Calculated properties

crystal & space group & system & method & V/N [Å3/atom] \\
\hline
ScPO$_3$ & R3m & - & MS1 & 14.6 \\
Mo$_2$WZrSi$_8$ & P4/mmm & - & HISS & 13.8 \\
BaSbAs & Amm2 & - & r²SCAN & 32.8 \\
As4SiS8 & F-43m & - & r2SCAN+D4 & 21.8 \\
SrPdPt2O6 & Cmmm & - & MACE-MPA-0 (machine-learned potential) & 12.7 \\
Cu$_3$NiY$_4$ & P4/mmm & - & GGA-PBEsol & 19.7 \\
NiRhHgMg$_3$ & C2 & - & GGA-PBEsol & 17.6 \\
CdMgSSe & R3m & -0.75% (0001) biaxial strain & GGA-PBEsol & 25.1 \\
Bi$_2$GeS & I$\bar{4}$2d & - & HSE & 34.5 \\
Zn$_6$Cu$_2$Ag$_2$LuLa & Imm2 & -0.8% (010) biaxial strain & SevenNet-l3i5 (machine-learned potential) & 17.7 \\
AlZrSr$_2$O$_6$ & Fm$\bar{3}$m & - & DFT-LDA & 12.0 \\
CaBaPBr & R3m & - & AM05 & 31.3 \\